MgNiAl2 (#63), compare: mixture by BEEF-vdW against the same mixture → energy in BEEF-vdW above the mixture of its competing phases 22 meV per atom
SrIn3 (#194), compare: mixture by BEEF-vdW against the same mixture → energy in BEEF-vdW above the mixture of its competing phases -16 meV per atom